Calculated properties

CuAlGe2S6 (space group C2/c) / r2SCAN / stiffness coefficient c11: 60.6 GPa / stiffness coefficient c12: 23.3 GPa / stiffness coefficient c13: 13.5 GPa / stiffness coefficient c22: 30.5 GPa / stiffness coefficient c23: 21.4 GPa / stiffness coefficient c33: 53.5 GPa
V3MoGa2C2 (space group P3m1) / r2SCAN / stiffness coefficient c11: 343 GPa / stiffness coefficient c12: 84.4 GPa / stiffness coefficient c13: 143 GPa / stiffness coefficient c33: 318 GPa / stiffness coefficient c44: 153 GPa / stiffness coefficient c14: 0.4 GPa
Ba2Pd2Ag (space group Immm) / r2SCAN / stiffness coefficient c11: 84.3 GPa / stiffness coefficient c12: 44.6 GPa / stiffness coefficient c13: 32.3 GPa / stiffness coefficient c22: 70.2 GPa / stiffness coefficient c23: 30.9 GPa / stiffness coefficient c33: 76.6 GPa
LaFe4Si (space group Cmmm) / r2SCAN / stiffness coefficient c44: 51.1 GPa / stiffness coefficient c55: 85.7 GPa / stiffness coefficient c66: 53.3 GPa
Cu2FeAsO6 (space group P1) / r2SCAN+U / stiffness coefficient c45: -0.4 GPa / stiffness coefficient c46: 10.7 GPa / stiffness coefficient c56: 13.1 GPa
Mn2Al5 (space group C2/m) / r2SCAN / stiffness coefficient c44: 79.4 GPa / stiffness coefficient c55: 59.4 GPa / stiffness coefficient c66: 80.0 GPa / stiffness coefficient c15: -12.0 GPa / stiffness coefficient c25: -2.6 GPa / stiffness coefficient c35: 7.8 GPa
SrNiHfS3 (space group P21/m) / r2SCAN / stiffness coefficient c44: 38.4 GPa / stiffness coefficient c55: 37.4 GPa / stiffness coefficient c66: 63.8 GPa / stiffness coefficient c15: -7.6 GPa / stiffness coefficient c25: -0.6 GPa / stiffness coefficient c35: 9.1 GPa
Ca2Cu2Al3 (space group C2/m) / r2SCAN / stiffness coefficient c11: 97.5 GPa / stiffness coefficient c12: 32.9 GPa / stiffness coefficient c13: 26.8 GPa / stiffness coefficient c22: 144 GPa / stiffness coefficient c23: 50.8 GPa / stiffness coefficient c33: 132 GPa
AgBi3O6 (space group P2/m) / r2SCAN / stiffness coefficient c44: 21.8 GPa / stiffness coefficient c55: 32.1 GPa / stiffness coefficient c66: 27.6 GPa / stiffness coefficient c15: -8.5 GPa / stiffness coefficient c25: -5.6 GPa / stiffness coefficient c35: -33.3 GPa
Sb2Te3 (antimony(III) telluride) (space group P-3m1) / r2SCAN+rVV10 / stiffness coefficient c11: 67.8 GPa / stiffness coefficient c12: 21.1 GPa / stiffness coefficient c13: 15.9 GPa / stiffness coefficient c33: 39.1 GPa / stiffness coefficient c44: 10.9 GPa / stiffness coefficient c14: -1.5 GPa
CrTiWO6 (space group P42nm) / r2SCAN+U / stiffness coefficient c11: 317 GPa / stiffness coefficient c12: 212 GPa / stiffness coefficient c13: 174 GPa / stiffness coefficient c33: 433 GPa / stiffness coefficient c44: 128 GPa / stiffness coefficient c66: 230 GPa
C18H12N2O4 (space group P-1) / r2SCAN+rVV10 / stiffness coefficient c24: 0.8 GPa / stiffness coefficient c25: 0.6 GPa / stiffness coefficient c26: -1.3 GPa / stiffness coefficient c34: -0.5 GPa / stiffness coefficient c35: 4.3 GPa / stiffness coefficient c36: 1.4 GPa